Relaxed structures from a DFT study of a Ga vacancy near the interface of pseudomorphic Al0.5Ga0.5N on GaN(0001)

They can include metastable forms and reference structures, such as a clean host or a free molecule. Learned potentials proposed many of the starting structures, and made any amorphous part.

A periodic cell (Al40Ga119N160, charge +1, net moment 4 μB), relaxed in r2SCAN:
319
Lattice="12.7344 0 0 0 11.0283 0 0 0 25.6158" pbc="T T T"
N 0.001 1.84 0.732
N 3.182 1.838 0.687
N 6.368 1.84 0.732
N 9.549 1.838 0.686
N 1.59 4.596 0.685
N 4.777 4.597 0.731
N 7.957 4.595 0.687
N 11.144 4.597 0.732
N 3.184 7.354 0.73
N 6.365 7.352 0.686
N 9.552 7.354 0.732
N 12.733 7.352 0.685
N 1.593 10.111 0.731
N 4.773 10.109 0.686
N 7.96 10.111 0.731
N 11.14 10.109 0.686
Ga 4.77 0.917 1.342
Ga 11.137 0.917 1.342
Ga 3.178 3.675 1.342
Ga 9.545 3.674 1.342
Ga 1.586 6.431 1.342
Ga 7.953 6.431 1.342
Ga 6.362 9.188 1.342
Ga 12.729 9.188 1.342
Ga 1.597 0.923 1.354
Ga 7.964 0.923 1.354
Ga 0.005 3.681 1.354
Ga 6.372 3.68 1.354
Ga 4.78 6.438 1.354
Ga 11.148 6.438 1.354
Ga 3.189 9.194 1.354
Ga 9.556 9.194 1.354
N 1.592 0.921 3.307
N 4.772 0.919 3.3
N 7.96 0.921 3.307
N 11.139 0.919 3.3
N 0.001 3.679 3.307
N 3.18 3.676 3.3
N 6.367 3.678 3.307
N 9.548 3.676 3.3
N 1.589 6.433 3.3
N 4.776 6.436 3.307
N 7.956 6.433 3.3
N 11.143 6.436 3.307
N 3.184 9.192 3.307
N 6.364 9.19 3.299
N 9.551 9.193 3.307
N 12.731 9.19 3.3
Ga 3.183 1.84 3.938
Ga 6.364 1.839 3.935
Ga 9.55 1.84 3.938
Ga 12.731 1.839 3.935
Ga 1.591 4.597 3.939
Ga 4.773 4.596 3.935
Ga 7.958 4.597 3.938
Ga 11.14 4.596 3.935
Ga -0.001 7.354 3.939
Ga 3.181 7.353 3.935
Ga 6.366 7.354 3.938
Ga 9.548 7.353 3.935
Ga 1.589 10.11 3.935
Ga 4.774 10.111 3.938
Ga 7.956 10.11 3.935
Ga 11.142 10.111 3.939
N 3.183 1.839 5.893
N 6.366 1.839 5.891
N 9.55 1.839 5.893
N 12.733 1.839 5.891
N 1.591 4.596 5.894
N 4.774 4.596 5.892
N 7.958 4.596 5.893
N 11.141 4.596 5.892
N -0.001 7.353 5.894
N 3.182 7.353 5.892
N 6.366 7.353 5.894
N 9.549 7.353 5.892
N 1.59 10.11 5.892
N 4.774 10.11 5.894
N 7.957 10.11 5.891
N 11.142 10.11 5.894
Ga 1.591 0.92 6.524
Ga 4.775 0.92 6.526
Ga 7.958 0.919 6.526
Ga 11.142 0.92 6.525
Ga -0.001 3.677 6.526
Ga 3.183 3.677 6.526
Ga 6.367 3.676 6.525
Ga 9.55 3.677 6.525
Ga 1.591 6.434 6.527
Ga 4.774 6.434 6.526
Ga 7.958 6.434 6.526
Ga 11.141 6.434 6.526
Ga -0.001 9.191 6.526
Ga 3.183 9.191 6.526
Ga 6.367 9.191 6.526
Ga 9.549 9.191 6.525
N 1.59 0.92 8.482
N 4.774 0.92 8.481
N 7.957 0.919 8.484
N 11.14 0.92 8.481
N 3.182 3.677 8.482
N 6.366 3.676 8.483
N 9.548 3.676 8.48
N 12.733 3.676 8.484
N 1.59 6.434 8.484
N 4.773 6.434 8.484
N 7.957 6.433 8.481
N 11.14 6.434 8.485
N 3.182 9.191 8.485
N 6.366 9.191 8.481
N 9.548 9.191 8.483
N 12.732 9.191 8.483
Ga 3.183 1.838 9.111
Ga 6.365 1.838 9.116
Ga 9.549 1.839 9.114
Ga 12.731 1.837 9.114
Ga 1.591 4.596 9.112
Ga 4.774 4.595 9.113
Ga 7.958 4.596 9.113
Ga 11.138 4.594 9.112
Ga -0.001 7.354 9.113
Ga 3.181 7.353 9.115
Ga 6.367 7.354 9.113
Ga 9.546 7.353 9.114
Ga 1.589 10.111 9.113
Ga 4.776 10.111 9.113
Ga 7.956 10.11 9.117
Ga 11.14 10.111 9.112
N 3.185 1.838 11.067
N 6.364 1.837 11.076
N 9.55 1.839 11.07
N 12.73 1.835 11.073
N 1.592 4.597 11.074
N 4.775 4.594 11.071
N 7.96 4.597 11.07
N 11.135 4.593 11.07
N 0.001 7.354 11.074
N 3.18 7.352 11.079
N 6.369 7.355 11.069
N 9.544 7.352 11.073
N 1.589 10.112 11.072
N 4.778 10.112 11.069
N 7.955 10.108 11.077
N 11.14 10.112 11.068
Ga 1.592 0.923 11.7
Ga 4.773 0.919 11.71
Ga 7.959 0.919 11.701
Ga 11.137 0.918 11.71
Ga 3.186 3.673 11.7
Ga 6.369 3.676 11.7
Ga 9.545 3.674 11.711
Ga 12.728 3.674 11.69
Ga 1.589 6.434 11.701
Ga 4.779 6.433 11.694
Ga 7.955 6.432 11.71
Ga 11.136 6.431 11.69
Ga 3.184 9.197 11.694
Ga 6.364 9.19 11.712
Ga 9.55 9.191 11.701
Ga 12.73 9.197 11.701
N 0.023 3.694 13.643
N 4.808 6.449 13.648
N 11.169 6.447 13.644
N 3.212 9.215 13.648
N 1.622 0.943 13.658
N 4.743 0.903 13.679
N 7.989 0.936 13.657
N 11.109 0.901 13.679
N 3.159 3.659 13.667
N 6.399 3.694 13.656
N 9.518 3.657 13.68
N 1.56 6.417 13.699
N 7.926 6.414 13.678
N 6.334 9.172 13.681
N 9.582 9.207 13.658
N 12.705 9.181 13.667
Al 1.592 4.59 14.218
Ga 3.182 7.354 14.248
Al 12.729 7.358 14.219
Al 3.185 1.842 14.256
Ga 6.369 1.839 14.27
Al 9.548 1.837 14.258
Ga 12.73 1.841 14.268
Ga 4.778 4.596 14.265
Al 7.958 4.595 14.258
Ga 11.14 4.596 14.267
Al 6.367 7.352 14.256
Ga 9.55 7.351 14.268
Ga 1.592 10.115 14.266
Al 4.775 10.112 14.256
Ga 7.959 10.109 14.272
Al 11.142 10.11 14.256
N 1.558 4.341 16.091
N 12.497 7.453 16.091
N 0.016 1.847 16.233
N 3.158 1.817 16.158
N 9.513 1.818 16.157
N 6.402 1.857 16.232
N 4.815 4.608 16.232
N 7.926 4.575 16.157
N 11.162 4.608 16.234
N 6.35 7.335 16.156
N 9.568 7.367 16.231
N 3.433 7.5 16.162
N 1.621 10.142 16.233
N 4.753 10.107 16.156
N 7.99 10.126 16.234
N 11.104 10.096 16.157
Al 1.593 0.937 16.801
Ga 4.781 0.926 16.808
Al 7.963 0.918 16.8
Ga 11.12 0.914 16.807
Ga 3.213 3.665 16.825
Al 6.381 3.673 16.801
Ga 9.531 3.664 16.807
Al 12.69 3.656 16.823
Al 4.83 6.41 16.819
Ga 7.953 6.422 16.808
Al 11.103 6.409 16.823
Ga 0.001 9.226 16.824
Ga 6.363 9.188 16.805
Al 9.552 9.191 16.8
Al 3.19 9.256 16.819
N 1.626 0.943 18.695
N 7.993 0.939 18.694
N 0.025 3.693 18.702
N 6.403 3.697 18.695
N 4.819 6.448 18.7
N 11.168 6.449 18.702
N 3.217 9.225 18.7
N 9.585 9.21 18.694
N 4.747 0.903 18.766
N 11.106 0.903 18.765
N 3.16 3.652 18.77
N 9.517 3.658 18.766
N 7.926 6.413 18.766
N 6.334 9.171 18.764
N 12.7 9.185 18.77
N 1.562 6.418 18.976
Ga 0.002 1.834 19.345
Al 3.183 1.829 19.342
Ga 6.378 1.844 19.342
Al 9.542 1.836 19.34
Al 1.588 4.549 19.342
Al 7.953 4.592 19.341
Ga 3.221 7.376 19.33
Al 6.369 7.353 19.342
Ga 9.548 7.361 19.345
Al 12.691 7.375 19.341
Al 4.779 10.113 19.342
Ga 7.966 10.116 19.338
Al 11.128 10.114 19.341
Ga 4.789 4.596 19.351
Ga 11.143 4.597 19.353
Ga 1.597 10.121 19.351
N 3.148 1.817 21.23
N 9.514 1.819 21.229
N 1.556 4.567 21.233
N 7.923 4.575 21.23
N 6.333 7.333 21.23
N 12.691 7.338 21.233
N 4.741 10.091 21.229
N 11.105 10.091 21.229
N 0.029 1.856 21.301
N 6.399 1.857 21.3
N 4.808 4.613 21.304
N 11.171 4.613 21.305
N 3.22 7.375 21.298
N 9.58 7.371 21.3
N 1.622 10.131 21.303
N 7.99 10.128 21.297
Al 1.596 0.925 21.876
Ga 4.768 0.915 21.874
Al 7.963 0.922 21.873
Ga 11.13 0.915 21.874
Ga 3.179 3.668 21.876
Al 6.374 3.678 21.875
Ga 9.538 3.67 21.875
Al 12.733 3.676 21.877
Ga 1.583 6.43 21.865
Al 4.784 6.436 21.874
Ga 7.949 6.428 21.874
Al 11.14 6.435 21.877
Al 3.189 9.199 21.874
Ga 6.359 9.187 21.873
Al 9.553 9.194 21.874
Ga 12.723 9.193 21.876
N 1.627 0.942 23.767
N 4.74 0.9 23.828
N 7.994 0.941 23.765
N 11.107 0.9 23.829
N 0.035 3.698 23.767
N 3.149 3.657 23.829
N 6.403 3.698 23.767
N 9.515 3.657 23.83
N 1.557 6.415 23.822
N 7.924 6.414 23.829
N 4.811 6.455 23.765
N 11.177 6.455 23.767
N 3.219 9.212 23.765
N 6.332 9.171 23.828
N 9.586 9.212 23.765
N 12.699 9.172 23.829
Ga 0.004 1.841 24.399
Al 3.18 1.837 24.406
Ga 6.372 1.842 24.398
Al 9.546 1.837 24.406
Al 1.588 4.595 24.404
Ga 4.781 4.599 24.398
Al 7.955 4.595 24.406
Ga 11.146 4.599 24.398
Ga 3.187 7.356 24.396
Al 6.364 7.352 24.405
Ga 9.554 7.357 24.398
Al 12.731 7.351 24.404
Ga 1.597 10.114 24.398
Al 4.773 10.109 24.405
Ga 7.963 10.114 24.397
Al 11.138 10.109 24.406

A periodic cell (Al40Ga119N160, charge +2, net moment 1 μB), relaxed in r2SCAN:
319
Lattice="12.7344 0 0 0 11.0283 0 0 0 25.6158" pbc="T T T"
N 6.359 1.848 0.731
N 9.54 1.846 0.686
N 3.174 1.852 0.677
N 12.729 1.852 0.724
N 1.582 4.606 0.676
N 4.766 4.606 0.72
N 7.948 4.603 0.686
N 11.139 4.605 0.722
N 3.175 7.362 0.726
N 6.353 7.359 0.683
N 9.544 7.361 0.731
N 12.726 7.36 0.68
N 1.586 10.12 0.726
N 4.763 10.117 0.682
N 7.95 10.118 0.735
N 11.134 10.118 0.686
Ga 4.76 0.925 1.341
Ga 11.131 0.926 1.342
Ga 3.169 3.684 1.342
Ga 9.539 3.682 1.341
Ga 1.578 6.439 1.345
Ga 7.944 6.439 1.344
Ga 6.351 9.195 1.345
Ga 12.722 9.196 1.343
Ga 1.59 0.933 1.351
Ga 7.956 0.931 1.358
Ga 6.362 3.689 1.354
Ga 12.733 3.69 1.353
Ga 4.771 6.444 1.355
Ga 11.141 6.444 1.353
Ga 3.18 9.202 1.356
Ga 9.549 9.202 1.357
N 1.591 0.923 3.305
N 4.77 0.92 3.299
N 7.958 0.923 3.31
N 11.139 0.921 3.3
N 0 3.681 3.306
N 3.179 3.679 3.3
N 6.365 3.681 3.307
N 9.547 3.679 3.299
N 1.588 6.435 3.302
N 4.773 6.437 3.309
N 7.954 6.436 3.301
N 11.143 6.438 3.307
N 3.182 9.193 3.309
N 6.361 9.191 3.303
N 9.55 9.194 3.309
N 12.731 9.192 3.301
Ga 3.182 1.841 3.935
Ga 6.364 1.84 3.932
Ga 9.55 1.842 3.937
Ga 12.731 1.84 3.933
Ga 1.59 4.599 3.939
Ga 4.772 4.598 3.935
Ga 7.958 4.598 3.937
Ga 11.14 4.597 3.933
Ga -0.001 7.355 3.939
Ga 3.18 7.354 3.938
Ga 6.366 7.354 3.94
Ga 9.548 7.354 3.934
Ga 1.589 10.111 3.935
Ga 4.773 10.112 3.939
Ga 7.957 10.111 3.935
Ga 11.141 10.113 3.937
N 0.002 1.834 5.894
N 3.186 1.834 5.894
N 6.37 1.834 5.893
N 9.555 1.835 5.897
N 1.594 4.593 5.899
N 4.779 4.593 5.898
N 7.964 4.592 5.896
N 11.145 4.593 5.893
N 0.004 7.349 5.9
N 3.187 7.349 5.902
N 6.371 7.348 5.902
N 9.555 7.349 5.895
N 1.595 10.105 5.898
N 4.777 10.104 5.901
N 7.963 10.105 5.897
N 11.146 10.105 5.897
Ga 1.593 0.915 6.521
Ga 4.779 0.917 6.52
Ga 7.963 0.915 6.522
Ga 11.146 0.914 6.524
Ga 0 3.672 6.521
Ga 3.187 3.671 6.519
Ga 6.373 3.671 6.52
Ga 9.556 3.672 6.524
Ga 1.595 6.43 6.527
Ga 4.779 6.43 6.527
Ga 7.967 6.429 6.524
Ga 11.145 6.428 6.523
Ga 0.002 9.187 6.523
Ga 3.185 9.186 6.528
Ga 6.373 9.187 6.522
Ga 9.555 9.185 6.527
N 1.597 0.909 8.487
N 4.785 0.91 8.482
N 7.969 0.909 8.487
N 11.149 0.905 8.486
N 0.003 3.666 8.486
N 3.192 3.663 8.481
N 6.38 3.665 8.485
N 9.563 3.668 8.487
N 1.601 6.425 8.498
N 4.784 6.425 8.502
N 7.974 6.424 8.489
N 11.152 6.424 8.488
N 0.006 9.18 8.488
N 3.189 9.179 8.505
N 6.378 9.182 8.487
N 9.562 9.178 8.495
Ga 0.003 1.827 9.109
Ga 3.192 1.825 9.104
Ga 6.378 1.826 9.107
Ga 9.562 1.83 9.109
Ga 1.599 4.576 9.098
Ga 4.786 4.575 9.099
Ga 7.973 4.585 9.109
Ga 11.149 4.589 9.119
Ga 0.003 7.345 9.107
Ga 3.191 7.34 9.115
Ga 6.388 7.345 9.102
Ga 9.566 7.34 9.122
Ga 1.589 10.102 9.111
Ga 4.791 10.104 9.101
Ga 7.971 10.1 9.111
Ga 11.153 10.099 9.118
N 0.004 1.821 11.073
N 3.197 1.819 11.067
N 6.38 1.817 11.075
N 9.568 1.825 11.073
N 1.605 4.566 11.062
N 4.792 4.566 11.07
N 7.979 4.582 11.074
N 11.153 4.593 11.089
N 0.011 7.341 11.078
N 3.195 7.332 11.131
N 6.401 7.341 11.075
N 9.578 7.333 11.098
N 1.587 10.097 11.09
N 4.796 10.099 11.073
N 7.973 10.091 11.08
N 11.164 10.089 11.088
Ga 4.831 6.396 11.641
Ga 3.194 9.214 11.65
Ga 1.597 0.919 11.694
Ga 4.787 0.91 11.704
Ga 7.979 0.904 11.693
Ga 11.152 0.901 11.71
Ga 0.005 3.656 11.698
Ga 3.194 3.652 11.7
Ga 6.395 3.653 11.688
Ga 9.568 3.659 11.71
Ga 1.566 6.383 11.665
Ga 7.99 6.413 11.711
Ga 11.171 6.423 11.735
Ga 0.005 9.163 11.733
Ga 6.386 9.178 11.706
Ga 9.567 9.176 11.704
N 0.038 3.678 13.64
N 1.632 0.927 13.655
N 4.757 0.873 13.68
N 8.007 0.914 13.652
N 11.123 0.873 13.681
N 3.182 3.633 13.661
N 9.541 3.643 13.683
N 6.424 3.672 13.651
N 1.585 6.37 13.688
N 4.843 6.423 13.665
N 7.962 6.4 13.691
N 11.246 6.452 13.728
N 12.728 9.123 13.736
N 3.218 9.194 13.675
N 6.349 9.152 13.685
N 9.598 9.187 13.665
Ga 3.195 7.314 13.845
Ga 4.794 4.543 14.242
Al 6.409 7.342 14.244
Ga 0 1.833 14.27
Al 3.197 1.82 14.257
Ga 6.387 1.811 14.25
Al 9.566 1.819 14.254
Al 1.611 4.533 14.313
Al 7.985 4.574 14.254
Ga 11.167 4.574 14.281
Al 0.092 7.313 14.348
Ga 9.595 7.339 14.279
Ga 1.583 10.119 14.26
Al 4.798 10.091 14.25
Ga 7.98 10.094 14.269
Al 11.153 10.088 14.265
N 1.558 4.39 16.119
N 6.375 7.321 16.148
N 3.178 1.777 16.154
N 6.415 1.814 16.216
N 9.512 1.8 16.152
N 12.719 1.827 16.226
N 4.84 4.549 16.204
N 7.938 4.561 16.156
N 11.174 4.599 16.238
N 9.654 7.355 16.245
N 4.739 10.045 16.154
N 7.991 10.097 16.234
N 11.107 10.064 16.163
N 1.584 10.174 16.224
N 0.163 7.288 16.401
Ga 4.787 0.937 16.806
Al 7.976 0.895 16.8
Ga 11.119 0.906 16.809
Al 1.568 0.991 16.788
Al 6.414 3.612 16.789
Ga 9.558 3.648 16.806
Al 0.019 3.667 16.77
Ga 3.14 3.67 16.773
Ga 8.045 6.403 16.806
Ga 6.373 9.176 16.822
Al 9.562 9.178 16.814
Al 5.127 6.208 16.89
Al 11.186 6.378 16.866
Ga 12.717 9.254 16.858
Al 3.141 9.518 16.9
N 1.455 7.002 17.063
N 1.428 6.596 18.474
N 7.979 0.944 18.69
N 1.611 0.964 18.68
N 3.138 3.683 18.735
N 6.386 3.706 18.678
N 12.728 3.705 18.669
N 4.776 6.472 18.657
N 11.129 6.459 18.729
N 9.567 9.218 18.702
N 3.202 9.253 18.697
N 4.732 0.912 18.757
N 11.085 0.919 18.764
N 9.496 3.665 18.76
N 7.896 6.422 18.753
N 6.319 9.182 18.764
N 12.665 9.236 18.786
Al 1.545 4.614 19.193
Ga 6.37 1.848 19.346
Al 9.525 1.849 19.343
Al 3.161 1.859 19.328
Ga 12.716 1.864 19.335
Ga 4.757 4.575 19.347
Al 7.939 4.597 19.34
Ga 3.148 7.395 19.271
Al 12.625 7.425 19.335
Ga 11.123 4.596 19.35
Al 6.356 7.378 19.353
Ga 9.52 7.372 19.362
Al 4.781 10.136 19.361
Ga 7.957 10.129 19.352
Al 11.095 10.147 19.36
Ga 1.552 10.166 19.376
N 1.533 4.638 21.112
N 3.13 1.844 21.212
N 9.496 1.833 21.227
N 7.904 4.59 21.223
N 6.308 7.347 21.221
N 3.182 7.385 21.219
N 12.68 7.356 21.203
N 4.723 10.107 21.229
N 11.083 10.111 21.239
N 0.018 1.88 21.286
N 6.381 1.872 21.294
N 4.79 4.633 21.279
N 11.15 4.629 21.295
N 9.555 7.388 21.305
N 7.97 10.142 21.3
N 1.605 10.152 21.302
Ga 3.138 3.706 21.837
Al 12.73 3.712 21.838
Ga 4.746 0.94 21.877
Al 7.948 0.938 21.881
Ga 11.117 0.94 21.88
Al 1.581 0.952 21.876
Al 6.356 3.694 21.875
Ga 9.522 3.684 21.879
Ga 7.928 6.437 21.883
Al 11.125 6.45 21.87
Ga 1.558 6.45 21.854
Al 4.754 6.453 21.856
Al 3.169 9.21 21.863
Ga 6.342 9.202 21.884
Al 9.534 9.211 21.887
Ga 12.701 9.209 21.881
N 0.033 3.72 23.733
N 4.789 6.472 23.742
N 3.205 9.218 23.748
N 4.725 0.914 23.822
N 11.098 0.918 23.827
N 1.616 0.956 23.759
N 7.98 0.954 23.766
N 3.127 3.678 23.793
N 6.386 3.712 23.76
N 9.503 3.671 23.826
N 1.544 6.43 23.8
N 7.907 6.426 23.827
N 11.166 6.471 23.756
N 6.318 9.183 23.827
N 9.572 9.226 23.77
N 12.687 9.185 23.824
Al 3.166 1.857 24.399
Ga 6.358 1.855 24.402
Al 9.535 1.851 24.41
Ga 12.73 1.864 24.393
Al 1.576 4.611 24.399
Ga 4.761 4.614 24.388
Al 7.942 4.606 24.41
Ga 11.14 4.612 24.39
Ga 3.172 7.368 24.398
Al 6.346 7.362 24.406
Ga 9.542 7.368 24.402
Al 12.718 7.364 24.404
Ga 1.586 10.127 24.397
Al 4.756 10.12 24.404
Ga 7.95 10.127 24.407
Al 11.126 10.124 24.41

A periodic cell (Al40Ga119N160, charge +2, net moment 1 μB), relaxed in r2SCAN:
319
Lattice="12.7344 0 0 0 11.0283 0 0 0 25.6158" pbc="T T T"
N 0.004 1.829 0.728
N 3.184 1.826 0.687
N 6.37 1.827 0.735
N 9.552 1.826 0.684
N 1.593 4.585 0.681
N 4.778 4.586 0.73
N 7.96 4.583 0.687
N 11.148 4.588 0.721
N 0.003 7.339 0.676
N 3.186 7.341 0.728
N 6.366 7.339 0.683
N 9.558 7.341 0.722
N 1.595 10.096 0.722
N 4.773 10.095 0.684
N 7.963 10.098 0.731
N 11.147 10.095 0.676
Ga 4.771 0.904 1.346
Ga 11.14 0.904 1.34
Ga 3.179 3.663 1.345
Ga 9.55 3.663 1.341
Ga 1.588 6.42 1.345
Ga 7.957 6.421 1.341
Ga 6.363 9.176 1.344
Ga 12.732 9.175 1.342
Ga 1.598 0.909 1.353
Ga 7.968 0.912 1.357
Ga 0.007 3.67 1.352
Ga 6.374 3.67 1.358
Ga 4.782 6.426 1.358
Ga 11.151 6.426 1.352
Ga 3.189 9.182 1.357
Ga 9.561 9.182 1.351
N 1.593 0.915 3.306
N 4.773 0.914 3.303
N 7.961 0.918 3.309
N 11.141 0.914 3.297
N 0.002 3.675 3.306
N 3.181 3.673 3.303
N 6.368 3.675 3.31
N 9.55 3.673 3.298
N 1.59 6.43 3.302
N 4.776 6.432 3.311
N 7.957 6.43 3.3
N 11.146 6.432 3.305
N -0.001 9.185 3.3
N 3.184 9.187 3.31
N 6.364 9.186 3.302
N 9.553 9.188 3.304
Ga 3.183 1.836 3.938
Ga 6.366 1.835 3.935
Ga 9.553 1.837 3.936
Ga 12.733 1.835 3.932
Ga 1.592 4.594 3.939
Ga 4.774 4.593 3.937
Ga 7.961 4.593 3.936
Ga 11.142 4.592 3.932
Ga 3.182 7.349 3.938
Ga 6.368 7.35 3.939
Ga 9.55 7.35 3.932
Ga 0 7.35 3.939
Ga 1.591 10.107 3.937
Ga 4.775 10.107 3.94
Ga 7.959 10.106 3.932
Ga 11.143 10.108 3.935
N 3.181 1.844 5.898
N 6.364 1.843 5.897
N 9.55 1.843 5.896
N 12.732 1.844 5.893
N 1.59 4.602 5.9
N 4.773 4.601 5.9
N 7.958 4.599 5.896
N 11.14 4.599 5.892
N 3.181 7.357 5.902
N 6.363 7.356 5.901
N 9.548 7.357 5.892
N 12.733 7.357 5.899
N 1.59 10.116 5.9
N 4.772 10.114 5.902
N 7.956 10.114 5.893
N 11.14 10.116 5.894
Ga 1.587 0.928 6.525
Ga 4.772 0.927 6.524
Ga 7.958 0.924 6.521
Ga 11.141 0.927 6.523
Ga 3.18 3.682 6.523
Ga 6.366 3.681 6.523
Ga 9.55 3.682 6.524
Ga 12.729 3.681 6.522
Ga 1.589 6.439 6.527
Ga 4.771 6.438 6.529
Ga 7.958 6.438 6.52
Ga 11.137 6.436 6.521
Ga 3.18 9.196 6.527
Ga 6.367 9.197 6.521
Ga 9.548 9.196 6.52
Ga 12.73 9.198 6.52
N 1.585 0.939 8.493
N 4.769 0.935 8.489
N 7.956 0.931 8.486
N 11.141 0.936 8.486
N 3.178 3.688 8.489
N 6.363 3.688 8.491
N 9.549 3.69 8.486
N 12.729 3.69 8.486
N 1.587 6.446 8.498
N 4.767 6.444 8.505
N 7.954 6.445 8.483
N 11.134 6.442 8.486
N 3.177 9.202 8.503
N 6.364 9.203 8.486
N 9.546 9.203 8.483
N 12.727 9.206 8.482
Ga 6.365 1.849 9.11
Ga 3.179 1.855 9.116
Ga 9.548 1.853 9.11
Ga 12.725 1.858 9.12
Ga 1.585 4.602 9.106
Ga 4.769 4.598 9.11
Ga 7.959 4.608 9.108
Ga 11.139 4.606 9.118
Ga 3.174 7.365 9.115
Ga 6.37 7.367 9.101
Ga 9.544 7.366 9.109
Ga 12.72 7.371 9.099
Ga 1.577 10.13 9.102
Ga 4.778 10.128 9.101
Ga 7.957 10.122 9.11
Ga 11.135 10.128 9.107
N 3.178 1.87 11.089
N 6.363 1.852 11.079
N 9.547 1.859 11.072
N 12.724 1.873 11.094
N 1.585 4.611 11.077
N 4.764 4.598 11.091
N 7.958 4.615 11.073
N 11.143 4.609 11.088
N 3.169 7.372 11.131
N 6.368 7.373 11.073
N 9.538 7.372 11.073
N 12.713 7.381 11.062
N 1.573 10.143 11.074
N 4.779 10.139 11.074
N 7.95 10.124 11.077
N 11.135 10.137 11.068
Ga 4.8 6.432 11.648
Ga 3.173 9.256 11.642
Ga 4.77 0.95 11.706
Ga 7.962 0.935 11.693
Ga 11.134 0.942 11.712
Ga 1.579 0.955 11.7
Ga -0.001 3.707 11.734
Ga 3.162 3.701 11.731
Ga 6.376 3.687 11.691
Ga 9.548 3.692 11.71
Ga 1.531 6.437 11.664
Ga 7.959 6.448 11.708
Ga 11.125 6.452 11.698
Ga 6.366 9.21 11.704
Ga 9.549 9.211 11.696
Ga 12.714 9.216 11.704
N 11.157 6.472 13.641
N 4.731 0.928 13.687
N 11.114 0.942 13.684
N 1.614 0.977 13.661
N 7.989 0.952 13.654
N 3.123 3.709 13.736
N 6.395 3.709 13.655
N 9.518 3.68 13.682
N 0.064 3.762 13.725
N 7.908 6.434 13.682
N 1.528 6.46 13.687
N 4.792 6.461 13.673
N 6.322 9.189 13.684
N 9.577 9.232 13.654
N 12.693 9.214 13.663
N 3.199 9.252 13.664
Ga 3.152 7.38 13.844
Al 4.779 10.138 14.242
Ga 1.549 10.154 14.247
Ga 6.374 1.848 14.254
Al 3.169 1.867 14.26
Al 9.548 1.863 14.259
Ga 12.727 1.888 14.279
Ga 4.78 4.587 14.259
Al 7.96 4.614 14.253
Ga 11.132 4.633 14.28
Al 1.598 4.697 14.346
Al 6.362 7.376 14.25
Ga 9.547 7.375 14.266
Al 12.686 7.405 14.314
Ga 7.961 10.126 14.265
Al 11.133 10.145 14.262
N 12.541 7.434 16.12
N 4.737 10.102 16.146
N 3.142 1.836 16.165
N 6.409 1.84 16.221
N 9.506 1.84 16.157
N 0.029 1.948 16.242
N 4.833 4.552 16.226
N 7.918 4.584 16.155
N 11.154 4.64 16.237
N 6.283 7.336 16.153
N 9.526 7.386 16.223
N 7.968 10.123 16.228
N 1.575 10.197 16.21
N 11.085 10.156 16.154
N 1.616 4.774 16.401
Al 7.977 0.911 16.798
Al 1.549 0.995 16.805
Ga 4.792 0.962 16.808
Ga 11.125 0.951 16.804
Al 6.421 3.631 16.802
Ga 9.543 3.682 16.807
Ga 7.975 6.425 16.808
Al 11.136 6.477 16.768
Ga 6.362 9.189 16.817
Al 9.554 9.206 16.785
Ga 12.683 9.17 16.773
Ga 3.225 3.645 16.86
Al 12.693 3.753 16.864
Al 5.022 6.234 16.904
Al 3.147 9.591 16.892
N 2.02 6.033 17.067
N 1.651 6.212 18.473
N 1.628 0.916 18.691
N 7.996 0.921 18.689
N 0.015 3.66 18.727
N 6.407 3.67 18.691
N 4.832 6.416 18.702
N 11.156 6.421 18.667
N 3.214 9.169 18.662
N 9.586 9.194 18.68
N 12.71 9.15 18.736
N 4.748 0.86 18.755
N 11.109 0.883 18.76
N 3.186 3.592 18.786
N 9.514 3.64 18.762
N 7.921 6.395 18.759
N 6.339 9.148 18.76
Al 12.72 7.308 19.191
Al 9.547 1.819 19.34
Al 1.596 4.467 19.336
Al 7.96 4.572 19.345
Ga 11.131 4.586 19.349
Ga 3.199 7.301 19.277
Ga 9.562 7.346 19.331
Ga 7.981 10.1 19.341
Al 11.136 10.084 19.323
Al 3.189 1.779 19.359
Ga 6.389 1.812 19.352
Ga 12.724 1.807 19.356
Ga 4.799 4.535 19.384
Al 6.391 7.343 19.362
Ga 1.559 10.095 19.352
Al 4.798 10.078 19.354
N 0.005 7.28 21.111
N 3.153 1.785 21.235
N 9.519 1.794 21.226
N 1.567 4.548 21.203
N 7.926 4.553 21.227
N 3.209 7.335 21.224
N 6.337 7.311 21.231
N 4.741 10.059 21.222
N 11.116 10.06 21.21
N 0.037 1.828 21.301
N 6.4 1.832 21.298
N 4.814 4.587 21.309
N 11.175 4.588 21.294
N 9.591 7.35 21.283
N 1.63 10.1 21.283
N 7.993 10.106 21.292
Al 11.167 6.415 21.837
Ga 12.73 9.137 21.836
Al 1.598 0.895 21.882
Ga 4.772 0.887 21.886
Al 7.971 0.9 21.878
Ga 11.136 0.884 21.874
Ga 3.179 3.639 21.884
Ga 9.545 3.647 21.878
Al 0.004 3.654 21.869
Al 6.384 3.654 21.888
Ga 1.586 6.398 21.855
Al 4.784 6.414 21.867
Ga 7.964 6.405 21.878
Al 3.189 9.162 21.859
Ga 6.368 9.165 21.883
Al 9.562 9.171 21.868
N 11.194 6.442 23.732
N 3.223 9.184 23.745
N 1.632 0.916 23.764
N 4.744 0.878 23.829
N 7.998 0.923 23.764
N 11.112 0.879 23.822
N 3.152 3.636 23.825
N 9.521 3.64 23.826
N 0.043 3.679 23.754
N 6.407 3.679 23.769
N 1.563 6.394 23.802
N 4.809 6.439 23.751
N 7.93 6.397 23.824
N 12.705 9.141 23.794
N 6.336 9.154 23.826
N 9.59 9.194 23.755
Ga 0.008 1.823 24.398
Al 3.183 1.815 24.412
Ga 6.377 1.822 24.407
Al 9.553 1.819 24.408
Al 1.591 4.576 24.405
Ga 4.784 4.582 24.402
Al 7.962 4.577 24.411
Ga 11.155 4.587 24.389
Al 0.003 7.332 24.399
Ga 3.19 7.336 24.401
Al 6.368 7.333 24.405
Ga 9.567 7.339 24.39
Ga 1.598 10.086 24.39
Al 4.773 10.086 24.408
Ga 7.971 10.096 24.402
Al 11.146 10.086 24.396
